Calculations on Ca3YNP2 in Immm, #71 (on the lattice of Ca3LaNP2) with r2SCAN+rVV10 yield an electron effective mass of 0.31 m_0.